Relaxed structures from a DFT study of the aqueous cleavage of the Ge-O bond of Ge(OH)3-OSiH3 (a cluster model of SiGe's oxide) by H3PO4; 1 further explicit water

They can include metastable forms and fragments. Learned potentials proposed many of the starting structures.

The reactants' complex (1 Ge, 11 H, 9 O, 1 P and 1 Si atoms, singlet), relaxed in B3LYP-D4 in a continuum of water:
23
pbc="F F F"
O -0.768 -1.609 -0.037
Ge 1.004 -1.413 0.098
O 1.906 -2.795 -0.522
O 1.321 0.137 -0.705
O 1.529 -1.269 1.761
Si 1.251 -0.327 3.096
O -1.796 1.935 -1.524
P -1.675 1.949 0.048
O -2.176 0.554 0.584
O -0.143 2.082 0.408
O -2.464 3.05 0.631
O -0.181 0.367 -2.94
H -1.112 -2.426 0.362
H 1.686 -3.005 -1.445
H 0.893 0.181 -1.601
H 1.789 -1.065 4.26
H 1.95 0.972 2.951
H -0.202 -0.092 3.264
H -1.202 1.316 -2.044
H -1.654 -0.262 0.327
H 0.464 1.391 0.011
H 0.166 0.794 -3.74
H -0.584 -0.464 -3.242

The products' complex (1 Ge, 11 H, 9 O, 1 P and 1 Si atoms, singlet), relaxed in B3LYP-D4 in a continuum of water:
23
pbc="F F F"
O 0.809 -1.478 -1.942
Ge -0.759 -1.41 -1.167
O -1.807 -2.402 -2.172
O -0.774 -1.83 0.559
O 2.292 0.256 -0.521
Si 2.966 -0.003 0.972
O 0.357 2.015 -0.843
P -1.087 1.703 -0.714
O -1.707 1.928 0.698
O -1.905 2.658 -1.669
O -1.467 0.244 -1.152
O -1.069 0.159 2.415
H 1.465 -0.908 -1.457
H -2.701 -2.509 -1.804
H -0.311 -2.661 0.762
H 4.009 1.012 1.264
H 1.934 0.054 2.036
H 3.58 -1.35 0.928
H 1.602 0.973 -0.618
H -1.441 1.24 1.425
H -2.874 2.568 -1.632
H -0.202 0.358 2.804
H -0.913 -0.619 1.828

An intermediate (1 Ge, 11 H, 9 O, 1 P and 1 Si atoms, singlet), relaxed in B3LYP-D4 in a continuum of water:
23
pbc="F F F"
O -1.247 1.363 -1.302
Ge 0.124 0.383 -0.709
O 0.072 -1.414 -0.829
O 1.33 1.126 0.419
O 1.148 0.615 -2.208
Si 0.963 1.465 -3.596
O 0.663 0.557 2.817
P -0.725 -0.073 2.463
O -1.802 0.607 3.386
O -0.797 -1.539 2.932
O -1.011 0.11 0.993
O -0.134 -3.179 1.174
H -1.953 1.408 -0.638
H 0.561 -1.698 -1.619
H 2.174 1.305 -0.025
H 2.186 1.263 -4.415
H -0.211 0.999 -4.378
H 0.803 2.92 -3.337
H 1.133 0.854 1.966
H -1.843 1.579 3.343
H -0.054 -2.582 0.38
H -0.853 -3.797 0.969
H -0.527 -2.27 2.212

An intermediate (1 Ge, 11 H, 9 O, 1 P and 1 Si atoms, singlet), relaxed in B3LYP-D4 in a continuum of water:
23
pbc="F F F"
O -1.027 -1.135 0.255
Ge -0.316 0.504 0.368
O 1.402 0.597 0.884
O -1.184 1.957 -0.167
O 0.286 0.399 -1.593
Si 0.467 1.667 -2.708
O -1.114 0.058 4.66
P -0.526 -0.277 3.349
O -0.964 -1.735 2.888
O 1.064 -0.278 3.435
O -0.891 0.671 2.17
O 0.14 -2.103 -2.159
H -0.727 -1.662 -0.514
H 2.024 0.347 0.182
H -1.593 2.419 0.583
H 1.289 1.115 -3.806
H 1.162 2.76 -2.005
H -0.854 2.093 -3.21
H 0.308 -0.558 -1.936
H -1.007 -1.806 1.897
H 1.477 -0.048 2.563
H 0.958 -2.625 -2.194
H -0.375 -2.361 -2.941

An intermediate (1 Ge, 11 H, 9 O, 1 P and 1 Si atoms, singlet), relaxed in B3LYP-D4 in a continuum of water:
23
pbc="F F F"
O 0.26 -1.982 0.039
Ge -0.28 -0.513 0.899
O -0.728 -1.788 2.536
O -2 -0.086 0.959
O 0.858 0.228 2.035
Si 1.87 1.532 1.878
O -0.223 0.578 -3.001
P -0.56 1.309 -1.654
O 0.241 0.588 -0.537
O 0.055 2.76 -1.831
O -2.009 1.441 -1.345
O 0.015 -1.966 -2.692
H 0.125 -2.791 0.558
H -0.402 -1.432 3.382
H -2.216 0.499 0.193
H 2.502 1.713 3.205
H 2.92 1.278 0.863
H 1.116 2.756 1.517
H -1.677 -1.965 2.661
H 0.08 -2.061 -1.709
H -0.789 -2.447 -2.944
H -0.15 -0.442 -2.922
H 0.993 2.791 -2.089
